Computed values

* MnRuBe$_4$ (space group F$\bar{4}$3m, cubic): r2SCAN meta-GGA m(Mn) 3.14 μ_B, m(Ru) 0.25 μ_B, m(Be) -0.05 μ_B
* CdGaSbTe (space group R3m, rhombohedral): r²SCAN+rVV10 density of states effective mass for electrons 0.036 m_e, 300 K effective density of conduction-band states N$_C$ 1.7e+17 cm⁻³, E$_{CB2}$ − E$_{CB1}$ 1.33 eV, effective mass of holes 0.33 m_e, hole density-of-states effective mass 0.83 m_e, effective density of states in the valence band at 300 K 1.9e+19 cm⁻³
* Sc2Ga2Al (space group P4/mbm): r2SCAN meta-GGA formation enthalpy -0.66 eV/atom
* K$_2$MnCl$_4$·2H$_2$O (space group I$\bar{4}$2m, tetragonal): r²SCAN+U m$_h$ (∥ ab) 1.8 m_e
* NiSO$_4$ (nickel sulfate) (space group Pmn2$_1$, orthorhombic): HSE06 hybrid DFT maximum absolute local magnetic moment on Ni (atomic-sphere integration) 1.75 μ_B [observed: NiSO4 (orthorhombic, Cmcm): ordered moment = 2.1 μB (for Ni, 4.2 K)]
* KTlRuF6 (space group I-4m2): r2SCAN meta-GGA valence-band separation E$_{v1}$ − E$_{v2}$ within the VBM spin channel 0.70 eV
* Y$_2$Si (space group P$\bar{6}$2m, hexagonal): r2SCAN meta-GGA average Bader charge of Y 1.27 e, average Bader charge of Si -2.54 e
* BaCr2(P2O7)2 (space group P-1): r²SCAN+U shifted to the HSE06 gap refractive index n for 589 nm light polarised at 30° to the c axis 1.67, RI at 589 nm (vibration direction 54° from b) 1.69, RI at 589 nm (vibration direction 38° from b) 1.70
* Ba$_3$In$_2$O$_5$F$_2$ (space group I4/mmm, tetragonal): r²SCAN shifted to the HSE06 gap n$_{⊥c}$ (λ = 589 nm) 1.90, n$_c$(589 nm) 1.87
* Ba$_2$Ca(BO$_3$)$_2$ (space group R$\bar{3}$m, rhombohedral): r2SCAN meta-GGA main component V$_{zz}$ of the EFG tensor at O -5.40 ×10²¹ V/m², asymmetry parameter of the electric field gradient at O 0.72, absolute value of eQV_zz/h at the oxygen nucleus 3.34 MHz, highest ν$_{NQR}$(O) 0.927 MHz
* Y$_3$Al$_4$Si$_2$ (space group P$\bar{6}$2m, hexagonal): r2SCAN meta-GGA R at λ = 450 nm 59 %, R at λ = 550 nm 57 %, R at λ = 633 nm 59 %, R at λ = 650 nm 60 %
* BaZn2Al4 (space group Cmmm): r2SCAN meta-GGA (remark: metallic, and in good metals electrons carry most of the heat) bulk modulus divided by modulus of rigidity 2.49, longitudinal wave velocity 4.45 km/s, speed of sound (transverse waves) 2.28 km/s, Debye-averaged speed of sound 2.55 km/s, T$_D$ 278 K, theoretical minimum κ$_L$ 0.67 W/m·K
* KTlCrO$_4$ (space group Cmcm, orthorhombic): r²SCAN shifted to the HSE06 gap direct absorption edge (α = 1 μm⁻¹) 2.85 eV, theoretical excess of the optical onset over the energy gap 0.03 eV, direct absorption edge (α = 10 μm⁻¹) 3.19 eV, direct absorption coefficient at 589 nm 0.00 per μm, η$_{max}$ of an ideal 0.5 μm thick solar cell (direct transitions only) 6.2 %
* TiCoAl$_2$ (space group Cmcm, orthorhombic): r2SCAN meta-GGA Ti 3d PDOS at E$_F$ (states/eV/Ti atom) 0.91, Co 3d PDOS at E$_F$ (states/eV/Co atom) 0.68, Al 3p PDOS at E$_F$ (states/eV/Al atom) 0.19
* Ca2VWO6 (space group P21/c): r²SCAN+U shifted to the HSE06 gap refractive index extrapolated to infinite wavelength 2.74, electronic dielectric constant 7.51, refractive index at 589 nm 2.55, Δn(λ → ∞) 0.072, optical birefringence at 589 nm 1.566, direct absorption edge (α = 1 μm⁻¹) 1.55 eV
* MgZn2Br6·6H2O (space group Immm): r²SCAN+rVV10 electron effective mass along a 0.38 m_e, electron mass parallel to the b-axis 0.40 m_e, electron effective mass along the c axis 0.41 m_e
* YbCuBi (space group P6$_3$mc, hexagonal): r2SCAN meta-GGA C11 111 GPa, C12 51.2 GPa, C13 39.5 GPa, C33 67.3 GPa, C44 45.3 GPa
* Ba$_2$P$_2$Se$_6$ (barium hexaselenohypodiphosphate) (space group P2$_1$/c, monoclinic): HSE06 hybrid DFT theoretical minimum direct energy gap 3.23 eV, theoretical band gap including spin-orbit coupling 3.11 eV
* Ba$_2$Sb$_2$Te (space group I4/mmm, tetragonal): r²SCAN+rVV10 mean atomic volume 36.4 Å³ per atom
* FrOs2O6 (space group Fd-3m): r2SCAN meta-GGA mean atomic volume 14.7 Å³ per atom
* La$_5$Mg$_4$Al$_4$ (space group I4/m, tetragonal): r2SCAN meta-GGA saturation magnetization 0.075 T, spin polarization at E$_F$ 24 %
* VMnFeSi (space group F$\bar{4}$3m, cubic): r2SCAN meta-GGA Drude plasma energy ħΩ_p 0.86 eV, root-mean-square Fermi velocity 2.21 ×10⁵ m/s, ρλ 157 ×10⁻¹⁶ Ω m²
* Sr$_2$La$_6$Cu$_3$TiO$_{16}$ (space group Cmmm, orthorhombic): r²SCAN shifted to the HSE06 gap refractive index extrapolated to infinite wavelength 2.11, electronic dielectric constant 4.44, refractive index at 589 nm 2.17, Δn(λ → ∞) 0.131, optical birefringence at 589 nm 0.183, Abbe number 21
* C$_{14}$H$_{11}$ClN$_2$O (space group P$\bar{1}$, triclinic): r²SCAN+rVV10 n(N 2p) per atom summed over filled states 3.8, nitrogen 2p band centre (filled states only, valence band top at zero) -5.22 eV, n(Cl 3p) per atom summed over filled states 5.1, chlorine 3p band centre (filled states only, valence band top at zero) -3.37 eV